Computed values

Crystal	Symmetry	System	Functional	V/N [A^3/atom]
Cu2NbVO6	R3	-4.5% uniaxial strain along [0001]	HSE06 hybrid DFT	10.6